BaSrMnTe₃ [Pnma, #62] | r2SCAN+rVV10 | E_hull: 23 meV/atom | E_coh per atom: 4.08 eV atom⁻¹ | theoretical density: 5.30 g/cm3 | formation energy with SOC: -1.552 eV atom⁻¹
BaRhAl₉ [P6₃/mmc, #194] | DFT-r2SCAN | reflectivity for light of wavelength 450 nm: 65 % | reflectivity for light of wavelength 550 nm: 64 % | reflectivity for light of wavelength 633 nm: 66 % | reflectivity for light of wavelength 650 nm: 65 %
NbRuRhGa [F4̄3m, #216], 99Ru Mössbauer spectrum | DFT-r2SCAN | isomer shift (IS) at the Ru site relative to Ru metal: -0.34 mm/s | quadrupolar coupling constant at the Ru nucleus: 0.00 mm/s
Ca2FeAl2Si3O12(OH) [P21/m] | r2SCAN+U shifted to the HSE06 gap | RI at 589 nm (12° from the c axis): 1.73 | n (E ∥ b, λ = 589 nm): 1.75 | real part of the refractive index at 589 nm with the electric field 38° off the a axis: 1.77; vs lab value: refractive index 1.768 (epidote, single crystal, at 589 nm, greatest principal value, natural, about 0.93 Fe3+ per formula)